Calculated properties

Compound & Space group & System & Method & Remark & Result \\
\hline
intermetallic Pt$_{7}$Au & Fm$\bar{3}$m, cubic & - & DFT (r2SCAN) & - & formation energy per atom 0.0 eV/atom \\
Ti2NbC2 & C2/c & - & DFT (PBEsol) & - & bulk modulus B 198 GPa \\
C$_{2}$F$_{4}$ & P2$_{1}$/c, monoclinic & - & hybrid DFT (HSE06) & - & computed E$_{g}$^dir 6.66 eV \\
GeSc$_{2}$Se$_{4}$ & Fd$\bar{3}$m, cubic & (100) surface plane & DFT (r2SCAN) & may be polar & surface energy 0.6 J/m2 \\